Computed values

## HfSiO4 [Cmmm], (010) slab, 6.5 Å film
DFT-PBEsol results
electron affinity (EA): 5.31 eV

## SnGeSe2 [Pmc2_1], sheet, 3 layers
DFT (LDA) results
remark: doubtful
electron affinity (EA): 4.69 eV

## Ga3AsSb2 [I-4m2], (100) slab, 4.2 Å film
rSCAN results
electron affinity (EA): 4.07 eV

## CuCaP [P6_3/mmc], (11-20) slab, 4.0 Å film
DFT-PBEsol results
electron affinity (EA): 2.90 eV

## zinc blende GaAs [F-43m], (110) slab, 6.0 Å film
PBEsol+D3(BJ) results
electron affinity (EA): 4.85 eV
measured: electron affinity 4.05 eV (single crystal, (110) face, cleaved surface)

## 4H-CdI2 [P6_3mc], sheet, 3 layers
DFT (LDA) results
electron affinity (EA): 4.20 eV

## Ga2AsBi [R3m], (11-20) slab, 8.5 Å film
DFT-PBEsol results
electron affinity (EA): 3.91 eV

## anatase-type SnO2 [I41/amd], (100) surface, 4.0 Å film
DFT (LDA) results
electron affinity (EA): 5.81 eV
measured: SnO2 (phase not stated): electron affinity 4.3 eV (conduction band minimum relative to vacuum)